[HSE06] WMoS3Se, In-for-W substitution in a sheet, 1-in-6 replacement (remark: doubtful): calculated widest band gap in the vicinity of the Fermi level = 0.813 eV
[HSE06] MgZrAg, thin (110)-oriented layer, film thickness ~12 Å, plane indexed on the ordered lattice, Au replacing the outermost Ag atoms: DOS near EF (about ±0.2 eV) = 0.493 states/eV per atom